Relaxed structures from a DFT study of Ta on Si's site at the C core of the Lomer edge dislocation in SiC (F-43m)

They can include metastable forms and reference structures, such as a clean host or a free molecule. Learned potentials proposed many of the starting structures, and made any amorphous part.

The defect in the dipole's cell (C280Si279Ta, charge +1), relaxed in r2SCAN:
560
Lattice="15.3561 -15.482 -1.5404 15.3562 15.482 1.5401 0 0 12.3218" pbc="T T T"
Si 15.319 -13.816 0.002
C 16.97 -12.724 0
C 13.92 -12.648 0.001
Si 15.752 -9.391 0.003
Si 18.828 -9.442 0.001
Si 12.739 -9.314 0.001
Si 9.728 -9.203 0.001
C 20.431 -8.355 0.001
C 14.277 -8.263 0.001
C 17.315 -8.302 0.002
C 8.186 -8.196 0
C 11.27 -8.207 0
Si 6.649 -5.161 0
Si 9.725 -5.161 0
Si 12.733 -5.071 0
Si 15.729 -4.989 0.001
Si 18.815 -4.95 0.001
Si 21.953 -4.893 0.006
Si 25.113 -4.888 0.003
C 8.187 -4.177 0.001
C 5.178 -4.059 0.001
C 11.196 -4.059 0
C 14.163 -3.906 0
C 17.212 -3.861 0.001
C 20.334 -3.793 0.001
C 26.75 -3.798 0.008
C 23.525 -3.71 0.009
Si 7.038 -1.039 0.001
Si 9.337 -1.039 0.001
Si 4.179 -0.677 0.001
Si 12.197 -0.678 0.001
Si 1.13 -0.581 0.001
Si 15.247 -0.584 0.001
Si 18.349 -0.516 0.001
Si 28.741 -0.51 0.003
Si 21.539 -0.366 0.004
Si 25.534 -0.364 0.039
C 15.068 -14.904 1.541
Si 14.078 -11.559 1.541
Si 17.125 -11.63 1.541
C 18.76 -10.561 1.541
C 15.666 -10.487 1.541
C 12.679 -10.372 1.541
Si 8.186 -7.182 1.541
Si 11.272 -7.184 1.541
Si 14.287 -7.193 1.541
Si 17.325 -7.191 1.541
Si 20.431 -7.208 1.542
Si 23.54 -7.213 1.541
C 6.64 -6.177 1.541
C 9.733 -6.176 1.541
C 12.777 -6.118 1.541
C 15.787 -6.082 1.541
C 18.866 -6.075 1.541
C 21.983 -6.043 1.543
Si 8.187 -3.174 1.541
Si 5.251 -3.016 1.541
Si 11.123 -3.016 1.541
Si 14.039 -2.822 1.541
Si 17.092 -2.759 1.541
Si 20.249 -2.669 1.541
Si 26.838 -2.669 1.546
Si 23.53 -2.546 1.544
C 6.771 -2.048 1.541
C 9.603 -2.048 1.541
C 3.929 -1.758 1.541
C 12.445 -1.759 1.541
C 15.463 -1.671 1.541
C 18.557 -1.612 1.541
C 28.53 -1.609 1.54
C 21.768 -1.482 1.541
Si 6.235 1.434 1.541
Si 10.142 1.434 1.541
Si 3.05 1.599 1.541
Si 13.327 1.597 1.541
Si 16.415 1.661 1.541
Si 19.435 1.758 1.542
Si 27.655 1.765 1.544
Si 22.25 2.087 1.544
C 8.188 2.408 1.541
C 4.78 2.655 1.541
C 11.596 2.655 1.541
C 14.762 2.756 1.541
C 17.814 2.829 1.541
C 20.699 3.048 1.541
C 26.387 3.049 1.542
C 23.542 3.321 1.541
Si 6.621 5.943 1.541
Si 9.752 5.942 1.541
Si 12.903 6.037 1.541
Si 15.983 6.084 1.541
Si 18.991 6.164 1.542
Si 22.002 6.276 1.54
C 8.186 7.109 1.541
C 11.298 7.128 1.541
C 14.417 7.177 1.541
C 17.453 7.218 1.541
C 20.46 7.273 1.54
Si 18.997 10.41 1.541
Si 12.917 10.526 1.543
Si 16.001 10.493 1.54
C 14.516 11.624 1.54
C 17.567 11.576 1.541
C 25.321 -1.486 1.555
Si 24.833 2.091 1.553
Si 15.319 -13.816 3.08
C 16.97 -12.724 3.081
C 13.92 -12.648 3.08
Si 15.752 -9.391 3.078
Si 18.828 -9.443 3.08
Si 12.739 -9.314 3.08
Si 9.728 -9.203 3.08
C 20.43 -8.356 3.08
C 14.277 -8.263 3.081
C 17.316 -8.302 3.08
C 8.186 -8.196 3.081
C 11.27 -8.207 3.081
Si 6.649 -5.161 3.081
Si 9.725 -5.16 3.081
Si 12.734 -5.071 3.081
Si 15.729 -4.988 3.081
Si 18.817 -4.95 3.081
Si 21.959 -4.886 3.081
Si 25.12 -4.884 3.081
C 8.187 -4.176 3.081
C 5.177 -4.059 3.081
C 11.196 -4.059 3.081
C 14.163 -3.906 3.081
C 17.213 -3.86 3.081
C 20.337 -3.792 3.081
C 26.75 -3.795 3.081
C 23.54 -3.697 3.081
Si 7.038 -1.039 3.081
Si 9.337 -1.039 3.081
Si 4.178 -0.677 3.081
Si 12.197 -0.678 3.081
Si 1.129 -0.581 3.081
Si 15.248 -0.583 3.081
Si 18.351 -0.516 3.081
Si 28.738 -0.513 3.081
Si 21.545 -0.366 3.081
Si 25.544 -0.362 3.081
C 5.896 0.377 3.081
C 10.479 0.376 3.081
C 2.799 0.515 3.081
C 13.576 0.514 3.081
C 16.664 0.575 3.081
C 19.76 0.671 3.081
C 27.329 0.675 3.081
C 22.724 1.066 3.081
C 24.361 1.065 3.081
Si 8.187 3.575 3.081
Si 4.907 3.76 3.081
Si 11.468 3.759 3.081
Si 14.607 3.849 3.081
Si 17.655 3.918 3.081
Si 20.605 4.102 3.081
Si 26.481 4.107 3.081
Si 23.542 4.292 3.081
C 6.596 4.782 3.081
C 9.778 4.782 3.081
C 12.971 4.921 3.081
C 16.066 4.992 3.081
C 19.052 5.108 3.081
C 22.012 5.269 3.081
C 25.073 5.27 3.081
Si 11.296 8.274 3.081
Si 14.408 8.287 3.081
Si 17.443 8.287 3.081
Si 20.459 8.295 3.081
C 9.741 9.444 3.082
C 12.865 9.405 3.082
C 15.942 9.401 3.081
C 18.953 9.363 3.081
Si 14.639 12.724 3.081
Si 17.692 12.661 3.081
C 16.267 13.813 3.081
C 15.07 -14.902 4.622
Si 17.13 -11.627 4.619
Si 14.089 -11.548 4.612
C 18.763 -10.56 4.62
C 15.673 -10.481 4.617
C 12.68 -10.373 4.62
Si 8.187 -7.181 4.622
Si 11.272 -7.185 4.621
Si 14.287 -7.194 4.621
Si 17.324 -7.192 4.62
Si 20.43 -7.209 4.619
Si 23.54 -7.213 4.62
C 6.64 -6.177 4.622
C 9.733 -6.177 4.621
C 12.777 -6.118 4.621
C 15.787 -6.082 4.621
C 18.866 -6.075 4.621
C 21.983 -6.043 4.618
Si 8.187 -3.173 4.621
Si 5.251 -3.016 4.621
Si 11.124 -3.016 4.621
Si 14.039 -2.821 4.621
Si 17.092 -2.759 4.621
Si 20.249 -2.669 4.62
Si 26.838 -2.669 4.615
Si 23.53 -2.546 4.618
C 6.771 -2.048 4.621
C 9.603 -2.048 4.621
C 3.929 -1.758 4.621
C 12.445 -1.758 4.621
C 15.463 -1.671 4.621
C 18.557 -1.612 4.621
C 28.53 -1.609 4.621
C 21.768 -1.482 4.621
C 25.321 -1.486 4.607
Si 6.235 1.434 4.621
Si 10.142 1.434 4.621
Si 3.05 1.599 4.621
Si 13.327 1.597 4.621
Si 16.415 1.661 4.621
Si 19.435 1.758 4.62
Si 27.655 1.766 4.617
Si 22.25 2.087 4.617
Si 24.833 2.092 4.609
C 8.188 2.408 4.621
C 4.78 2.655 4.621
C 11.596 2.655 4.621
C 14.762 2.756 4.621
C 17.814 2.829 4.621
C 20.699 3.048 4.62
C 26.387 3.049 4.62
C 23.542 3.322 4.62
Si 6.621 5.942 4.621
Si 9.752 5.942 4.621
Si 12.903 6.037 4.621
Si 15.983 6.084 4.621
Si 18.991 6.165 4.62
Si 22.002 6.275 4.622
C 8.187 7.108 4.621
C 11.299 7.128 4.621
C 14.417 7.176 4.621
C 17.453 7.219 4.621
C 20.46 7.273 4.622
Si 18.997 10.41 4.621
Si 12.914 10.53 4.621
Si 16.001 10.493 4.621
C 14.516 11.623 4.621
C 17.567 11.576 4.621
C 13.947 -12.627 6.149
Si 25.534 -0.364 6.122
C 24.352 1.06 6.146
Si 15.337 -13.808 6.157
C 16.98 -12.72 6.16
Si 15.752 -9.391 6.16
Si 18.829 -9.442 6.161
Si 12.739 -9.316 6.161
Si 9.729 -9.204 6.161
C 20.431 -8.355 6.161
C 14.277 -8.264 6.161
C 17.316 -8.302 6.161
C 8.187 -8.196 6.162
C 11.27 -8.208 6.162
Si 6.649 -5.161 6.161
Si 9.725 -5.16 6.161
Si 12.733 -5.071 6.161
Si 15.729 -4.989 6.161
Si 18.815 -4.951 6.161
Si 21.953 -4.893 6.156
Si 25.113 -4.889 6.159
C 8.187 -4.176 6.161
C 5.178 -4.059 6.161
C 11.196 -4.059 6.161
C 14.163 -3.906 6.161
C 17.212 -3.861 6.161
C 20.334 -3.793 6.16
C 26.75 -3.798 6.153
C 23.525 -3.71 6.152
Si 7.038 -1.039 6.161
Si 9.337 -1.039 6.161
Si 4.179 -0.677 6.161
Si 12.197 -0.678 6.161
Si 1.13 -0.581 6.161
Si 15.247 -0.583 6.161
Si 18.349 -0.516 6.161
Si 28.741 -0.51 6.158
Si 21.539 -0.366 6.158
C 5.897 0.377 6.162
C 10.479 0.376 6.161
C 2.8 0.516 6.162
C 13.576 0.514 6.161
C 16.663 0.575 6.161
C 19.759 0.672 6.161
C 27.332 0.681 6.165
C 22.72 1.067 6.16
Si 8.188 3.575 6.161
Si 4.91 3.761 6.161
Si 11.468 3.76 6.161
Si 14.607 3.849 6.161
Si 17.654 3.918 6.16
Si 20.602 4.104 6.157
Si 26.481 4.107 6.156
Si 23.546 4.29 6.158
C 6.597 4.782 6.161
C 9.779 4.782 6.161
C 12.971 4.921 6.161
C 16.066 4.992 6.161
C 19.05 5.11 6.16
C 22.014 5.265 6.164
C 25.074 5.269 6.162
Si 11.296 8.274 6.161
Si 14.408 8.287 6.161
Si 17.443 8.287 6.161
Si 20.458 8.296 6.162
C 9.741 9.444 6.16
C 12.865 9.405 6.16
C 15.942 9.401 6.162
C 18.953 9.363 6.162
Si 14.639 12.724 6.161
Si 17.692 12.661 6.161
C 16.267 13.813 6.162
C 25.257 -1.548 7.622
C 15.107 -14.894 7.701
Si 17.132 -11.627 7.701
Si 14.09 -11.549 7.702
C 18.764 -10.559 7.701
C 15.674 -10.482 7.701
C 12.679 -10.376 7.701
Si 8.187 -7.181 7.702
Si 11.272 -7.185 7.702
Si 14.287 -7.195 7.701
Si 17.324 -7.192 7.701
Si 20.43 -7.208 7.701
Si 23.539 -7.213 7.701
C 6.64 -6.176 7.702
C 9.734 -6.176 7.702
C 12.777 -6.118 7.702
C 15.787 -6.082 7.701
C 18.865 -6.076 7.701
C 21.983 -6.041 7.7
Si 8.187 -3.174 7.702
Si 5.251 -3.016 7.701
Si 11.124 -3.016 7.701
Si 14.038 -2.822 7.701
Si 17.09 -2.76 7.701
Si 20.242 -2.671 7.701
Si 26.846 -2.693 7.692
Si 23.496 -2.57 7.686
C 6.771 -2.048 7.702
C 9.603 -2.048 7.701
C 3.93 -1.758 7.702
C 12.444 -1.758 7.702
C 15.462 -1.671 7.702
C 18.553 -1.612 7.702
C 28.529 -1.599 7.707
C 21.76 -1.481 7.701
Si 6.239 1.435 7.701
Si 10.142 1.434 7.702
Si 3.058 1.6 7.701
Si 13.326 1.597 7.702
Si 16.413 1.661 7.701
Si 19.429 1.759 7.699
Si 27.704 1.805 7.682
Si 22.236 2.098 7.687
Si 24.841 2.085 7.658
C 8.188 2.408 7.702
C 4.784 2.656 7.701
C 11.595 2.655 7.702
C 14.761 2.757 7.702
C 17.812 2.829 7.701
C 26.391 3.045 7.701
C 20.691 3.053 7.697
C 23.549 3.311 7.705
Si 6.621 5.943 7.701
Si 9.752 5.942 7.702
Si 12.903 6.037 7.702
Si 15.983 6.084 7.702
Si 18.991 6.164 7.701
Si 22.002 6.275 7.702
C 8.187 7.109 7.701
C 11.298 7.128 7.702
C 14.417 7.177 7.702
C 17.453 7.218 7.702
C 20.461 7.273 7.702
Si 18.997 10.41 7.702
Si 12.917 10.526 7.699
Si 16.001 10.493 7.702
C 14.515 11.624 7.703
C 17.567 11.576 7.702
Si 15.337 -13.808 9.246
C 16.98 -12.72 9.243
Si 15.752 -9.391 9.243
Si 18.829 -9.442 9.242
Si 12.739 -9.316 9.242
Si 9.729 -9.204 9.242
C 20.431 -8.355 9.242
C 14.277 -8.264 9.242
C 17.316 -8.302 9.242
C 8.187 -8.196 9.241
C 11.27 -8.208 9.241
Si 6.649 -5.161 9.242
Si 9.725 -5.16 9.242
Si 12.733 -5.071 9.242
Si 15.728 -4.989 9.242
Si 18.814 -4.951 9.242
Si 21.952 -4.891 9.242
Si 25.111 -4.889 9.242
C 8.187 -4.176 9.242
C 5.177 -4.059 9.242
C 11.196 -4.059 9.242
C 14.163 -3.906 9.242
C 17.212 -3.861 9.242
C 20.333 -3.793 9.242
C 26.745 -3.795 9.242
C 23.529 -3.7 9.242
Si 7.04 -1.04 9.242
Si 9.338 -1.04 9.242
Si 4.187 -0.677 9.242
Si 12.196 -0.678 9.242
Si 1.153 -0.58 9.242
Si 15.245 -0.584 9.242
Si 18.34 -0.517 9.242
Si 28.8 -0.491 9.241
Si 21.51 -0.368 9.242
Ta 25.651 -0.351 9.241
C 5.902 0.377 9.242
C 10.478 0.377 9.242
C 2.812 0.518 9.242
C 13.575 0.515 9.242
C 16.659 0.576 9.242
C 19.748 0.672 9.242
C 27.478 0.782 9.241
C 24.223 1.023 9.242
C 22.66 1.098 9.242
Si 8.188 3.575 9.242
Si 4.911 3.761 9.242
Si 11.468 3.76 9.242
Si 14.606 3.849 9.242
Si 17.654 3.918 9.242
Si 20.603 4.103 9.242
Si 26.48 4.104 9.242
Si 23.546 4.288 9.242
C 6.598 4.782 9.242
C 9.779 4.782 9.242
C 12.97 4.921 9.242
C 16.066 4.992 9.242
C 19.051 5.109 9.242
C 22.015 5.263 9.242
C 25.074 5.267 9.242
Si 11.295 8.274 9.242
Si 14.408 8.286 9.242
Si 17.444 8.286 9.242
Si 20.458 8.296 9.242
C 9.739 9.445 9.241
C 12.864 9.406 9.241
C 15.942 9.4 9.242
C 18.953 9.363 9.242
Si 14.641 12.724 9.243
Si 17.693 12.66 9.241
C 16.27 13.814 9.243
C 13.947 -12.627 9.254
C 15.071 -14.902 10.781
Si 17.13 -11.627 10.784
Si 14.089 -11.548 10.791
C 18.763 -10.56 10.783
C 15.673 -10.481 10.786
C 12.68 -10.373 10.783
Si 8.187 -7.181 10.782
Si 11.272 -7.185 10.782
Si 14.286 -7.194 10.782
Si 17.324 -7.192 10.783
Si 20.43 -7.208 10.783
Si 23.539 -7.213 10.782
C 6.64 -6.176 10.782
C 9.733 -6.176 10.782
C 12.777 -6.118 10.782
C 15.787 -6.082 10.782
C 18.865 -6.075 10.782
C 21.983 -6.041 10.783
Si 8.187 -3.174 10.782
Si 5.251 -3.017 10.782
Si 11.123 -3.016 10.782
Si 14.038 -2.822 10.782
Si 17.09 -2.76 10.782
Si 20.242 -2.671 10.783
Si 26.847 -2.693 10.792
Si 23.496 -2.57 10.797
C 6.771 -2.048 10.782
C 9.603 -2.048 10.782
C 3.931 -1.758 10.782
C 12.444 -1.758 10.782
C 15.462 -1.671 10.782
C 18.553 -1.612 10.782
C 28.529 -1.599 10.776
C 21.76 -1.481 10.783
Si 6.239 1.435 10.782
Si 10.142 1.434 10.782
Si 3.058 1.6 10.783
Si 13.326 1.597 10.782
Si 16.413 1.661 10.782
Si 19.429 1.759 10.784
Si 27.704 1.805 10.801
Si 22.236 2.098 10.796
Si 24.84 2.085 10.825
C 8.188 2.408 10.782
C 4.784 2.656 10.782
C 11.595 2.655 10.782
C 14.761 2.757 10.782
C 17.812 2.829 10.782
C 26.391 3.046 10.783
C 20.691 3.053 10.786
C 23.548 3.311 10.778
Si 6.621 5.943 10.782
Si 9.752 5.942 10.782
Si 12.903 6.037 10.782
Si 15.983 6.084 10.782
Si 18.991 6.164 10.782
Si 22.002 6.275 10.781
C 8.186 7.109 10.782
C 11.298 7.128 10.782
C 14.417 7.177 10.782
C 17.453 7.218 10.782
C 20.461 7.273 10.781
Si 18.997 10.41 10.782
Si 12.916 10.525 10.782
Si 16.001 10.492 10.782
C 14.515 11.623 10.782
C 17.567 11.576 10.782
C 25.257 -1.548 10.861
C 5.897 0.377 12.322
C 10.479 0.376 12.322
C 2.8 0.516 12.322
C 13.576 0.514 12.322
C 16.663 0.575 12.322
C 19.759 0.672 12.322
C 27.332 0.681 12.318
C 22.72 1.067 12.323
C 24.352 1.06 12.337
Si 8.188 3.575 12.323
Si 4.91 3.761 12.323
Si 11.468 3.76 12.322
Si 14.607 3.849 12.323
Si 17.654 3.918 12.323
Si 20.602 4.104 12.326
Si 26.481 4.107 12.327
Si 23.546 4.29 12.325
C 6.597 4.782 12.323
C 9.778 4.782 12.322
C 12.97 4.921 12.322
C 16.066 4.992 12.322
C 19.05 5.11 12.324
C 22.014 5.265 12.32
C 25.074 5.269 12.322
Si 11.295 8.274 12.323
Si 14.408 8.286 12.323
Si 17.444 8.286 12.322
Si 20.458 8.296 12.322
C 9.739 9.445 12.323
C 12.864 9.406 12.323
C 15.942 9.4 12.322
C 18.953 9.363 12.322
Si 14.641 12.724 12.321
Si 17.694 12.66 12.323
C 16.27 13.814 12.321
